Simulation summary

crystal & space group & system & method & remark & result \\
\hline
Mn2Fe2PdNi11 & Amm2 & - & SevenNet-l3i5 (machine-learned potential) & - & mean atomic volume 11.4 Å^3/atom \\
ordered W$_{0.5}$Mo$_{0.5}$O$_{3}$ & Amm2 & - & vdW-DF2 & - & conduction-band effective mass 0.47 m_e \\
Al$_{2}$CuSn & P4mm & - & DFT-PBEsol & - & mean density of states in a window of roughly ±0.2 eV centred on E$_{F}$ 0.327 states/eV per atom \\
W$_{2}$RuAl$_{5}$ & P4/mmm & +2.25% shear, axes [100] and [001] & DFT (LDA) & - & mean density of states in a window of roughly ±0.2 eV centred on E$_{F}$ 0.548 states/eV per atom; shearing stress (τ) 2.327 GPa \\
ordered Ga$_{1.5}$Al$_{0.5}$O$_{3}$ & Cm & pressure: 4 GPa & PET-OMat-S (machine-learned potential) & - & mean atomic volume 10.5 Å^3/atom \\
ZrTiSi2O8 & Pm & - & DFT-PBEsol & doubtful & directional harmonic mean hole mass ⟨1/m$_{h}$*⟩⁻¹ 2.061 m_e \\
ordered Hf$_{0.5}$Zr$_{0.5}$O$_{2}$ & Pmmn & - & HSE06@PBE & - & theoretical lowest direct band-gap energy E$_{dir}$ 6.220 eV \\
Cd$_{2}$BiCl & R$\bar{3}$m & - & DFT-PBE & - & mean atomic volume 29.2 Å^3/atom \\
VNbCN & P3m1 & ε$_{biax}$ = -1.5% in the (0001) plane & PET-OMat-S (machine-learned potential) & - & mean atomic volume 9.8 Å^3/atom \\
GaAlP2 & R3m & - & DFT-PBE & - & elastic stiffness coefficient c$_{33}$ 163.1 GPa; elastic stiffness coefficient c$_{44}$ 43.42 GPa; Poisson's ratio from the Hill-averaged bulk and shear moduli 0.245; Vickers hardness (empirical model) 7.428 GPa; polycrystalline longitudinal sound velocity 6.789 km/s; polycrystalline transverse sound velocity 3.947 km/s \\
TiGeSiO$_{6}$ & P2 & - & mBJ & - & theoretical lowest direct band-gap energy E$_{dir}$ 5.197 eV \\
ordered Si$_{0.5}$Sn$_{0.5}$ & P6$_{3}$mc & - & DFT-r2SCAN & - & mass per unit volume 4.484 g/cm3; mean nearest-neighbour (NN) spacing 2.600 Å; a-axis lattice constant 4.238 Å; lattice parameter c 6.990 Å; minimum Sn–neighbor distance d$_{min}$ 2.600 Å \\
Pb$_{2}$CdSn$_{3}$Te$_{6}$ & P4/mmm & uniaxially strained by +1% along [110] & MACE-MPA-0 (machine-learned potential) & - & mean atomic volume 33.3 Å^3/atom \\
ordered Ge$_{0.5}$Si$_{1.5}$C$_{3}$ & Cm & ε$_{biax}$ = -1% in the (001) plane & DFT-PBE & - & mean atomic volume 9.7 Å^3/atom \\
niccolite (NiAs) & - & ε$_{biax}$ = +1% in the (10$\bar{1}$0) plane & DFT-r2SCAN & - & mean density of states in a window of roughly ±0.2 eV centred on E$_{F}$ 0.494 states/eV per atom; ⟨v$_{F}$⟩ 5.982 10⁵ m/s; E$_{strain}$ 1.773 meV/atom; average in-plane normal stress (+ tensile, − compressive) 1.952 GPa \\
Al$_{2}$B$_{2}$N$_{3}$Sb & Amm2 & pressure: 2 GPa & DFT (LDA) & - & mean atomic volume 13.4 Å^3/atom \\
Ga2TeS & R-3m & - & DFT-PBE & - & mean density of states in a window of roughly ±0.2 eV centred on E$_{F}$ 0.459 states/eV per atom; ⟨v$_{F}$⟩ 7.956 10⁵ m/s \\
Y$_{2}$ScInN$_{4}$ & P4mm & - & DFT-r2SCAN & - & lowest optical-branch frequency at the BZ center (negative for an imaginary mode) 96.15 cm-1 \\
NaZn2Ge2 & I4/mmm & on the lattice of SrZn2Ge2 & r2SCAN+rVV10 & - & mean density of states in a window of roughly ±0.2 eV centred on E$_{F}$ 0.225 states/eV per atom \\
MgCdZn$_{2}$O$_{4}$ & Pm & - & DFT-PBE & - & mean atomic volume 13.4 Å^3/atom \\
ordered Mg$_{0.5}$Zn$_{0.5}$Se & R3m & - & DFT-PBE & without LO-TO splitting & highest phonon wavenumber at q = 0 (without LO–TO splitting) 283 cm-1 \\
ordered Ge$_{0.5}$Si$_{2.5}$N$_{4}$ & Pm & ε$_{biax}$ = -2.4% in the (010) plane & HSE06@PBE & - & theoretical energy gap 5.30 eV \\
TaW2MoP4 & Pmm2 & +1% uniaxial strain along [100] & DFT-PBE & - & longest W–X distance (X = first-shell neighbor) 2.502 Å; average strain perpendicular to the loading direction -0.245 % \\
AuBe5-type ZrNi$_{5}$ & - & ε$_{biax}$ = -1.6% in the (111) plane & EAM (force field) & - & mean atomic volume 11.9 Å^3/atom \\
Pd$_{3}$Cd$_{3}$Sb$_{2}$ & Pm & - & revTPSS & - & N(E$_{F}$) 0.390 states/eV per atom \\
GeSi$_{2}$C$_{2}$ & R3m & ε$_{biax}$ = +0.8% in the (0001) plane & DFT-PBEsol & - & mean atomic volume 12.5 Å^3/atom \\
Mn$_{6}$IrNi & P4/mmm & - & DFT-PBEsol & doubtful & formation energy from the elements -0.05 eV atom⁻¹ \\
YInGa2O6 & P-3m1 & -1.5% biaxial strain in the (0001) plane & HSE06@PBE & - & theoretical lowest direct band-gap energy E$_{dir}$ 3.818 eV \\
BiTaTe$_{4}$ & Pmn2$_{1}$ & - & PBE+D3(BJ) & - & longest Te–X distance (X = first-shell neighbor) 3.115 Å \\
PdCoPt3Ni3 & Pmm2 & - & DFT-PBE & - & mean density of states in a window of roughly ±0.2 eV centred on E$_{F}$ 1.379 states/eV per atom; spin polarization near the Fermi level -60.89 %; largest on-site spin moment 1.978 μB \\
Zn4InScO7 & P63/mmc & - & DFT-PBE & - & formation energy from the elements -1.82 eV atom⁻¹ \\
Hf$_{5}$CuSn$_{3}$ & P6$_{3}$/mcm & pressure: 4 GPa & SevenNet-l3i5 (machine-learned potential) & - & mean atomic volume 20.0 Å^3/atom \\